Calculated properties

Task: estimate the r²SCAN result for In₂IrRhMg₄ in P6̄m2.
Answer: DOS at the Fermi level 0.51 per eV per atom

Task: estimate the r2SCAN+rVV10 result for C8H9CoNO6 in P-1.
Answer: C24 -6.0 GPa, C25 -1.7 GPa, C26 -2.3 GPa, C34 -24.8 GPa, C35 -3.5 GPa and C36 -3.8 GPa

Task: estimate the HSE result for La2CoInO6 in P21/c.
Answer: calculated min. direct gap 3.81 eV and calculated SOC-corrected band gap 3.76 eV

Task: estimate the r²SCAN result for IrMgBaSi in P4/nmm.
Answer: imaginary part of the dielectric constant due to interband transitions at 0.5 eV 31, imaginary part of the dielectric constant due to interband transitions at 0.75 eV 24, imaginary part of the dielectric constant due to interband transitions at 1 eV 26, imaginary part of the dielectric constant due to interband transitions at 1.25 eV 21, imaginary part of the dielectric constant due to interband transitions at 1.5 eV 14 and imaginary part of the dielectric constant due to interband transitions at 2 eV 8.6

Q: What does r2SCAN+rVV10 give for PbRbCs₂Br₅ in Immm?
A: The conduction-band effective mass is 0.29 m₀.

Task: estimate the r²SCAN result for Ni₂Zr₃Sc in Pmc2₁.
Answer: shear modulus G 36.3 GPa, Young's modulus 97.2 GPa, Poisson's ratio 0.34, volumetric mass density 6.30 g/cm³, bulk modulus −V(∂P/∂V) 102 GPa and universal anisotropy index (5G_V/GR + KV/KR − 6) 0.09

Q: What does r²SCAN give for ZnPtRhTi in I4̄m2?
A: The bare conduction-electron plasma energy Ep is 4.90 eV, the minimum principal-axis bare plasma energy ħω_p,min is 2.54 eV, the lowest volume plasmon energy Ep is 13.05 eV, the solar absorptivity of the opaque material is 42 %, the daylight transmittance of a 10 nm film is 17 % and the hyperbolic spectral bandwidth Δ(ħω) is 0.39 eV.

Task: estimate the r²SCAN result for PbSrGeO₄ in P2₁2₁2₁.
Answer: bulk-to-shear modulus ratio 1.69, longitudinal elastic wave velocity (vl) 4.20 km/s, shear-wave speed cs 2.41 km/s, mean sound velocity vm 2.68 km/s, Debye temperature (ΘD) 319 K and minimum lattice thermal conductivity 0.80 W/m·K

Task: estimate the r2SCAN shifted to the HSE06 gap result for Ti(PO4)F in C2/c.
Answer: long-wavelength limit of the optical refractive index n∞ 1.88, optical dielectric constant 3.52, index of refraction at 589 nm 1.93, optical birefringence (λ → ∞) 0.183, birefringence Δn at 589 nm 0.215 and Abbe value 21

Task: estimate the HSE result for Ba₄CN₄ in Pnma.
Answer: calculated Eg 2.02 eV

Task: estimate the r²SCAN result for TcLi₄H₆ in C2/c.
Answer: on-site magnetic moment m_Tc 0.43 μ_B

Q: What does r2SCAN+rVV10 shifted to the HSE06 gap give for VTl₂CsSe₄ in I4̄2m?
A: The long-wavelength limit of the optical refractive index n∞ is 2.67, the optical dielectric constant is 7.12, the index of refraction at 589 nm is 3.12, the optical birefringence (λ → ∞) is 0.367, the birefringence Δn at 589 nm is 0.636 and the E_onset (direct absorption, α = 1/μm) is 2.42 eV.